Crystal & Space group & Method & E$_f$ [eV/atom] & experiment \\
\hline
Ta2VO6 & P42/mnm & r2SCAN & -2.97 & - \\
Sr2Ir2CuSi3 & Amm2 & r2SCAN & -0.72 & - \\
half-Heusler ZrIrSb & - & r2SCAN & -1.11 & - \\
CuAu-ordered GaAlAs$_2$ & P$\bar{4}$m2, no. 115 & r2SCAN+rVV10 & -0.52 & - \\
Ti$_4$CoAg & P4/mmm, no. 123 & r2SCAN & -0.16 & - \\
AlB2-type ScB2 & P6/mmm & r2SCAN & -0.90 & formation enthalpy = -63.3 kcal/mol (298 K) \\
In$_3$VO$_6$ & Ia$\bar{3}$, no. 206 & r2SCAN & -2.01 & - \\
CdZnSeS & R3m, no. 160 & r2SCAN+rVV10 & -0.81 & - \\
Ti$_4$BN$_2$ & Cmcm, no. 63 & r2SCAN & -1.42 & - \\
HfSe$_3$ & P2$_1$/m, no. 11 & rev-vdW-DF2 & -1.03 & - \\
Na$_2$Zn$_{11}$Mo$_{12}$O$_{48}$ & P1, no. 1 & HSE06 & -1.86 & - \\
MgCN$_2$ & R$\bar{3}$m, no. 166 & r2SCAN & -0.76 & formation enthalpy = -60.3 kcal/mol (298 K) \\
GdZn$_2$ & Fd$\bar{3}$m, no. 227 & r2SCAN & -0.35 & - \\
Sr$_2$MnHfO$_6$ & I4/m, no. 87 & r2SCAN+U & -3.15 & - \\
Pd$_3$Te$_2$ & R32, no. 155 & r2SCAN & -0.40 & - \\
V$_4$FeGa & C2/m, no. 12 & r2SCAN & -0.11 & - \\
Li$_2$SrMg$_2$ & R$\bar{3}$m, no. 166 & r2SCAN & -0.02 & - \\
Hf$_2$ZrN$_4$ & Cmcm, no. 63 & r2SCAN & -1.86 & - \\
Be$_2$Si$_2$AsP$_3$ & C2, no. 5 & r2SCAN & -0.41 & - \\
KAu$_3$Ga$_4$ & P4/mmm, no. 123 & r2SCAN+rVV10 & -0.25 & - \\
Ba$_3$LaO$_4$ & C2/m, no. 12 & r2SCAN & -2.86 & - \\
LuRu6P4 & P-6m2 & r2SCAN & -0.80 & - \\
Sn$_3$Te$_2$Se & P$\bar{3}$m1, no. 164 & r2SCAN+rVV10 & -0.33 & - \\
AgZn$_2$BO$_4$ & Pc, no. 7 & r2SCANh & -1.61 & - \\
Zn2TiO4 & Imma & r2SCAN & -2.34 & Zn2TiO4 (spinel, Fd-3m): formation enthalpy = -1652.1 kJ/mol, or -2.4461 eV/atom (298.15 K) \\
SrPt2B & P6222 & r2SCAN & -0.78 & - \\
LiHfSe2 & P-3m1 & r2SCAN & -1.47 & - \\
MoF6 & Pnma & r2SCAN+rVV10 & -2.71 & - \\
GeSeS & P2$_1$/c, no. 14 & r2SCAN+rVV10 & -0.34 & - \\
L12-ordered NiPt$_3$ & - & r2SCAN & -0.09 & - \\
In$_3$S$_2$ & R$\bar{3}$m, no. 166 & r2SCAN+rVV10 & -0.50 & - \\
MgZn$_3$S$_4$ & P$\bar{4}$3m, no. 215 & HSE06 & -1.11 & - \\